Calculated properties

Task: estimate the r²SCAN+rVV10 shifted to the HSE06 gap result for SbAsTe3 (#62).
Answer: refractive index at 589 nm (along a) 5.10, refractive index at 589 nm (along b) 5.24 and refractive index at 589 nm (along c) 6.20

Task: estimate the r²SCAN+rVV10 result for C4H3O2N2I (#4).
Answer: elastic constant (C46) 2.5 GPa

Q: What does r²SCAN+U give for CaSc2VO6 (#1)?
A: The hole mass (at 15° from [01−1]) is 8.8 m_e, the hole mass (at 21° from [1−10]) is 11 m_e and the hole mass (at 9° from [101]) is 22 m_e.

Task: estimate the r²SCAN result for TiPdP (#189).
Answer: magnetisation 0.17 T and spin polarisation at Fermi level 32 %

Q: What does HSE give for La5Mo4O16 (#1)?
A: The computed least direct gap is 1.89 eV.

Task: estimate the r²SCAN result for HfZr3Pd2 (P4mm) (remark: metallic, and in good metals electrons carry most of the heat).
Answer: electronic thermal conductivity by Wiedemann Franz at 300 K 34 W/(m K), bulk over shear modulus 2.54, longitudinal sound speed 4.68 km/s, transverse sound speed 2.37 km/s, mean sound speed 2.66 km/s, Debye temperature 293 K and minimum lattice thermal conductivity 0.72 W/(m K)

Q: What does r²SCAN give for TiCuZn6 (#38)?
A: The electrons per atom (filled shells, Ti 3d) is 3.5, the band centre from the Fermi level (filled shells, Ti 3d) is -1.47 eV, the electrons per atom (filled shells, Cu 3d) is 9.8, the band centre from the Fermi level (filled shells, Cu 3d) is -3.16 eV, the electrons per atom (filled shells, Zn 3d) is 10 and the band centre from the Fermi level (filled shells, Zn 3d) is -7.72 eV.

Q: What does r²SCAN give for Pd5Al2 (#72)?
A: The mean Bader charge (Pd) is -0.76 e and the mean Bader charge (Al) is 1.91 e.

Task: estimate the r²SCAN result for Ca2LaGeS4Cl3 (#36).
Answer: quadrupole coupling size (La) 37.2 MHz, highest NQR line (La) 7.97 MHz, field gradient Vzz (Ge) -1.42 ×10²¹ V/m², field gradient's asymmetry (Ge) 0.58, quadrupole coupling size (Ge) 6.73 MHz and highest NQR line (Ge) 1.09 MHz

Task: estimate the r²SCAN result for EuPuN2 (R-3m).
Answer: magnetisation 2.03 T and spin polarisation at Fermi level 100 %

Task: estimate the r²SCAN result for Rb2OsF6 (#139).
Answer: volume 17.7 Å³ per atom

Q: What does r²SCAN give for ZrCo2GaAl4 (I4/mmm)?
A: The nearest neighbours (Co–Al) is 2.37 Å and the nearest neighbours (Zr–Ga) is 2.79 Å.

Task: estimate the HSE result for Na5Hf2F13 (#12).
Answer: computed band gap 9.02 eV

Task: estimate the r²SCAN+rVV10 result for Dy4Te3S4 (C2/m).
Answer: elastic constant (C46) 12.3 GPa

Task: estimate the r²SCAN result for Cr3Se8 (R-3).
Answer: volume 20.9 Å³ per atom

Task: estimate the r²SCAN result for Ca5YAu6 (#71).
Answer: wavelength (dip in reflectance) 520 nm and reflectance (dip in reflectance) 31 %

Task: estimate the r²SCAN+rVV10 result for Na4SnTe4 (#19).
Answer: field gradient Vzz (Sn) 2.26 ×10²¹ V/m² and field gradient's asymmetry (Sn) 0.93

Task: estimate the r²SCAN+rVV10 shifted to the HSE06 gap result for Hg3SnO2F6 (#164).
Answer: onset of direct absorption at 1 per μm 3.61 eV, computed onset above band gap 0.22 eV, onset of direct absorption at 10 per μm 5.66 eV, direct absorption at 589 nm 0.00 per μm and efficiency of an ideal solar cell 0.5 μm thick by direct absorption 0.8 %

Task: estimate the r²SCAN result for Fe4AlGe (C2/m).
Answer: magnetic moment 1.67 μB per atom

Q: What does r²SCAN+U give for CuCo2(PO4)2 (#2)?
A: The distance to the next valence band of its spin is 0.26 eV.

Q: What does r²SCAN+rVV10 give for C8H2Mn2O6 (#148)?
A: The electron density of states mass is 7.1 m_e, the effective density of conduction states at 300 K is 4.8e+20 per cm³, the distance to the next conduction band of its spin is 0.00 eV, the hole density of states mass is 11 m_e, the effective density of valence states at 300 K is 8.6e+20 per cm³ and the distance to the next valence band of its spin is 0.00 eV.

Q: What does r²SCAN+U give for Cs3UF6 (#12)?
A: The energy above hull is 19 meV/atom and the density is 4.89 g/cm³.

Task: estimate the r²SCAN result for CeV2O6(IO3) (#57).
Answer: field gradient Vzz (I) -53.5 ×10²¹ V/m², field gradient's asymmetry (I) 0.07, quadrupole coupling size (I) 890 MHz and highest NQR line (I) 267 MHz

Q: What does r²SCAN give for SrMnNb2N4 (#63)?
A: The formation energy is -1.06 eV per atom.